Calculated properties

| compound | symmetry | case | method | result |
|---|---|---|---|---|
| rhombohedral MnCo$_{2}$Al$_{4}$ | R$\bar{3}$m, No. 166 | - | r2SCAN | compression modulus 145 GPa |
| monoclinic ZnBe$_{2}$Te$_{3}$ | Cc, No. 9 | temperature: 300, mass of: Zn, mass: 24.3 | Boltzmann equation in r2SCAN+rVV10, with Zn's mass set to 24.3 | average lattice thermal conductivity at 300 K (BTE, r2SCAN) with the atomic mass of one element changed 33.55 W/m-K; largest eigenvalue of κ$_{lat}$ (r2SCAN, phonon BTE, T = 300 K, one element's mass altered) 35.98 W/m-K; smallest principal component of the lattice thermal conductivity tensor at 300 K from the Boltzmann transport equation with r²SCAN and a modified mass for one element 30.75 W/m-K; ratio of maximum to minimum directional lattice thermal conductivity at 300 K from the Boltzmann transport equation with r2SCAN and an altered atomic mass for one element 1.17; mean phonon thermal conductivity of the isotopically pure crystal at 300 K from the Boltzmann transport equation in r2SCAN, with the mass of one element altered 46.17 W/m-K; r²SCAN BTE mode-averaged phonon linewidth normalized by frequency at 300 K with mass substitution on one element 0.39 % |
| cubic ZrIr | Pm$\bar{3}$m, No. 221 | - | r2SCAN | net magnetization 0.00 μB/atom |
| tetragonal NdAlGe | I4$_{1}$md, No. 109 | - | r2SCAN | enthalpy of formation -0.78 eV/atom |